Computed values

Within HISS, a neutral Pd vacancy (site 1 of 3) in Pd5Al6 (space group C2/m) (33-atom cell) is found to have a density of states within about 0.4 eV of the Fermi energy of 0.231 states/eV per atom. Within MS1, a neutral vacancy on the Ta sublattice ($\mathrm{V_{Ta}}$) in TaNb$_{2}$N$_{3}$ (space group #164) (48-atom supercell) is found to have a density of states within about 0.4 eV of the Fermi energy of 0.223 states/eV per atom. A neutral vacancy on the Se sublattice ($\mathrm{V_{Se}}$) (site 4 of 7) in Y$_{4}$ScSe$_{7}$ (space group #8) (36-atom supercell) was studied in r²SCAN, where its density of states within about 0.4 eV of the Fermi energy equals 0.257 states/eV per atom. Within mTASK, substitutional Rh on the Nb site ($\mathrm{Rh_{Nb}}$) in Nb$_{3}$Se$_{4}$ (space group #176) (substitution level 1/12) is found to have a density of states within about 0.4 eV of the Fermi energy of 0.345 states/eV per atom. Within r²SCAN, Ir2Pt (space group Cmcm) is found to have a density of states within about 0.4 eV of the Fermi energy of 1.135 states/eV per atom. Within GGA-PBEsol, a neutral Co vacancy in Mg2RuCoSb2 (space group C2/c) (24-atom cell) is found to have a density of states within about 0.4 eV of the Fermi energy of 0.591 states/eV per atom, a M$_{tot}$ per cell of 0.000 μB and a largest on-site spin moment of 0.000 μB. A neutral vacancy on the C sublattice ($\mathrm{V_{C}}$) (site 3 of 3) in Ge$_{7}$Si$_{2}$C$_{3}$ (space group #8) (36-atom supercell) was studied in r2SCAN+SOC, where its density of states within about 0.4 eV of the Fermi energy equals 0.119 states/eV per atom. Within HSE, CaLa$_{2}$InO (space group #123) is found to have a density of states within about 0.4 eV of the Fermi energy of 0.418 states/eV per atom. Ti$_{5}$O$_{2}$ (space group #15) was studied in r2SCAN+rVV10, where its density of states within about 0.4 eV of the Fermi energy equals 0.599 states/eV per atom. Within HSE, SrLa$_{2}$Rh$_{9}$ (space group #166) is found to have a density of states within about 0.4 eV of the Fermi energy of 0.666 states/eV per atom. Within LDA+SOC, PuRh$_{3}$ (space group #221) is found to have a density of states within about 0.4 eV of the Fermi energy of 2.288 states/eV per atom. Within BEEF-vdW, L12 TaCo3 (space group Pm-3m) is found to have a density of states within about 0.4 eV of the Fermi energy of 1.107 states/eV per atom.